DFT results

Na3Mn2P3 (P-1)
functional: r2SCAN
largest local moment: 3.76 Bohr magnetons
magnetization: 0.00 T
FM stabilisation energy against the most favourable competing order: -543 meV per magnetic atom

Cu2PdGeO5 (P2/m, monoclinic)
functional: r2SCAN
remark: the magnetic order is undecided
largest local moment: 0.57 Bohr magnetons
magnetization: 0.01 T
spin polarization ratio at the Fermi energy (absolute value): 75 %
FM stabilisation energy against the most favourable competing order: -1 meV per magnetic atom

Co3PdSb4 (P63/mmc, hexagonal)
functional: r2SCAN
largest local moment: 1.05 Bohr magnetons
magnetization: 0.00 T
spin polarization ratio at the Fermi energy (absolute value): 0.00 %
FM stabilisation energy against the most favourable competing order: -17 meV per magnetic atom

NbPdS3 (P2/m)
functional: r2SCAN+rVV10
remark: the magnetic order is undecided
largest local moment: 0.08 Bohr magnetons
magnetization: 0.01 T
spin polarization ratio at the Fermi energy (absolute value): 21 %

MoSbO5 (R-3m, rhombohedral)
functional: r2SCAN+rVV10
remark: the magnetic order is undecided
largest local moment: 0.41 Bohr magnetons
magnetization: 0.00 T
spin polarization ratio at the Fermi energy (absolute value): 0.00 %

Sr4FeCu2ZnGe4 (P3m1, trigonal)
functional: r2SCAN
largest local moment: 2.97 Bohr magnetons
magnetization: 0.00 T
spin polarization ratio at the Fermi energy (absolute value): 0.00 %
FM stabilisation energy against the most favourable competing order: -105.4 meV per magnetic atom

Co3MoN4 (Pmn21, orthorhombic)
functional: r2SCAN
largest local moment: 2.07 Bohr magnetons
magnetization: 0.00 T

V2Fe4ZnSi (P4/mmm, tetragonal)
functional: r2SCAN
largest local moment: 2.01 Bohr magnetons
magnetization: 0.00 T
spin polarization ratio at the Fermi energy (absolute value): 0.00 %
FM stabilisation energy against the most favourable competing order: -7 meV per magnetic atom

SrFeAsO (P21/m, monoclinic)
functional: r2SCAN
largest local moment: 3.62 Bohr magnetons
magnetization: 0.00 T
FM stabilisation energy against the most favourable competing order: -252 meV per magnetic atom

Ba3SrCu2Se4 (I-42m)
functional: r2SCAN
largest local moment: 0.05 Bohr magnetons
magnetization: 0.01 T
spin polarization ratio at the Fermi energy (absolute value): 74 %

ZrRuF8 (Cccm, orthorhombic)
functional: r2SCAN+rVV10
largest local moment: 1.06 Bohr magnetons
magnetization: 0.00 T
FM stabilisation energy against the most favourable competing order: -1 meV per magnetic atom

SrV2O4Se2 (P4mm, tetragonal)
functional: r2SCAN
largest local moment: 0.83 Bohr magnetons
magnetization: 0.00 T
spin polarization ratio at the Fermi energy (absolute value): 0.00 %
FM stabilisation energy against the most favourable competing order: -143 meV per magnetic atom

ZnCoO2 (P3m1)
functional: r2SCAN+U
largest local moment: 2.46 Bohr magnetons
FM stabilisation energy against the most favourable competing order: -51 meV per magnetic atom

Y3VPd12 (Im-3m, cubic)
functional: r2SCAN
largest local moment: 1.87 Bohr magnetons
magnetization: 0.00 T
spin polarization ratio at the Fermi energy (absolute value): 0.00 %
FM stabilisation energy against the most favourable competing order: -119 meV per magnetic atom

Sc2CrMoN5 (P21/m, monoclinic)
functional: r2SCAN
largest local moment: 2.29 Bohr magnetons
magnetization: 0.00 T
spin polarization ratio at the Fermi energy (absolute value): 0.00 %
FM stabilisation energy against the most favourable competing order: -93 meV per magnetic atom

LiScCrAs2 (Pnma, orthorhombic)
functional: r2SCAN+rVV10
largest local moment: 3.20 Bohr magnetons
FM stabilisation energy against the most favourable competing order: -85.3 meV per magnetic atom

V2FeH6 (I4/mmm)
functional: r2SCAN
largest local moment: 2.15 Bohr magnetons
magnetization: 0.00 T
spin polarization ratio at the Fermi energy (absolute value): 0.00 %
FM stabilisation energy against the most favourable competing order: -61 meV per magnetic atom

infinite-layer SrCuO2 (P4/mmm, tetragonal)
functional: HSE06
largest local moment: 0.64 Bohr magnetons
magnetization: 0.00 T

NiScSbO5 (P3c1)
functional: r2SCAN+U
remark: the magnetic order is undecided
largest local moment: 1.69 Bohr magnetons
magnetization: 0.00 T
FM stabilisation energy against the most favourable competing order: -7.5 meV per magnetic atom

ScMoCrMn3 (P63mc, hexagonal)
functional: r2SCAN
largest local moment: 3.11 Bohr magnetons
magnetization: 0.00 T
spin polarization ratio at the Fermi energy (absolute value): 0.00 %

BaLa5Ga3 (P1, triclinic)
functional: r2SCAN
remark: the magnetic order is undecided
largest local moment: 0.25 Bohr magnetons
magnetization: 0.02 T
spin polarization ratio at the Fermi energy (absolute value): 10 %

Na3PbTi2(CN2)6 (R3)
functional: r2SCAN
remark: the magnetic order is undecided
largest local moment: 0.47 Bohr magnetons
magnetization: 0.04 T
spin polarization ratio at the Fermi energy (absolute value): 100 %
FM stabilisation energy against the most favourable competing order: 6 meV per magnetic atom

V3NiSb5 (Pm, monoclinic)
functional: r2SCAN+rVV10
largest local moment: 2.01 Bohr magnetons
magnetization: 0.00 T
spin polarization ratio at the Fermi energy (absolute value): 0.00 %

MnZn2As2 (Ima2)
functional: r2SCAN
largest local moment: 4.01 Bohr magnetons
magnetization: 0.00 T
FM stabilisation energy against the most favourable competing order: -188 meV per magnetic atom

Zn2InO4 (P-1)
functional: r2SCAN+rVV10
largest local moment: 0.55 Bohr magnetons
magnetization: 0.00 T
FM stabilisation energy against the most favourable competing order: -29 meV per magnetic atom

Li2FeCuAs2 (R3m, rhombohedral)
functional: r2SCAN
largest local moment: 3.26 Bohr magnetons
magnetization: 0.00 T
spin polarization ratio at the Fermi energy (absolute value): 0.00 %
FM stabilisation energy against the most favourable competing order: -202 meV per magnetic atom

Co3WN5 (I4/mmm)
functional: r2SCAN
remark: the magnetic order is undecided
largest local moment: 1.43 Bohr magnetons
magnetization: 0.00 T
spin polarization ratio at the Fermi energy (absolute value): 0.00 %
FM stabilisation energy against the most favourable competing order: -3 meV per magnetic atom

FeSnAs (P4/nmm, tetragonal)
functional: r2SCAN+rVV10
remark: the magnetic order is undecided
largest local moment: 2.83 Bohr magnetons
magnetization: 0.51 T
spin polarization ratio at the Fermi energy (absolute value): 26 %
FM stabilisation energy against the most favourable competing order: 0.0 meV per magnetic atom

CoHfS3 (Pnma, orthorhombic)
functional: r2SCAN+rVV10
largest local moment: 2.15 Bohr magnetons
magnetization: 0.00 T
FM stabilisation energy against the most favourable competing order: -76 meV per magnetic atom

HfCrAs (Pnma, orthorhombic)
functional: PBEsol
largest local moment: 1.52 Bohr magnetons
magnetization: 0.00 T
spin polarization ratio at the Fermi energy (absolute value): 0.00 %
FM stabilisation energy against the most favourable competing order: -47 meV per magnetic atom

Ca3MgFe4(CO3)10 (P1, triclinic)
functional: r2SCAN+U
largest local moment: 3.95 Bohr magnetons
magnetization: 0.00 T
FM stabilisation energy against the most favourable competing order: -12 meV per magnetic atom

SrCuZnF7 (P42/mmc, tetragonal)
functional: r2SCAN
largest local moment: 1.18 Bohr magnetons
magnetization: 0.00 T
FM stabilisation energy against the most favourable competing order: -7 meV per magnetic atom